Simulation summary

## NbMn₆Ge₆ (Immm, no. 71)
r2SCAN results
volume: 14 Å3/atom

## strontium iodide (R3̄m, no. 166)
r2SCAN+rVV10 results
E_form: -1.9 eV per atom
measured: SrI2 (Pbca): formation enthalpy = -558.1 kJ/mol (298 K)

## KCaGeSe₃ (Cm, no. 8)
PBE results
magnetization M: 0.0 μB per atom

## Ba₃Mg₂Cd₄Zn₆ (I4/mmm, no. 139)
r2SCAN results
volume: 25 Å3/atom

## FeGeP₂ (I4̄2d, no. 122)
r2SCAN results
theoretical density: 4.11 g/cm³
decomposition energy (negative if stable): 251 meV per atom
crystal binding energy relative to isolated atoms: 3.90 eV per atom
DOS(E_F): 0.14 per eV per atom

## HfRe₂ (P6₃/mmc, no. 194)
PBEsol results
E_form: -0.4 eV per atom

## Y₄Pd₃Sb₄ (P4̄3m, no. 215)
PBE results
E_form: -1.1 eV per atom

## magnesium dimolybdate (P4₂/m, no. 84)
PBE results
theoretical density: 1.50 g/cm³
decomposition energy (negative if stable): 61 meV per atom
crystal binding energy relative to isolated atoms: 5.73 eV per atom